We ran derived from HSE06, and from the study of doping limits (r2SCAN, against HSE06's band edges) on copper aluminum dioxide (CuAlO<sub>2</sub>) (space group #122) and found that its energy difference between the n-type and p-type doping limits is 0.51 eV.
We ran derived from HSE06, and from the study of doping limits (r2SCAN+rVV10, against HSE06's band edges) on BaSbTe3 (space group P212121) and found that its energy difference between the n-type and p-type doping limits is 0.61 eV.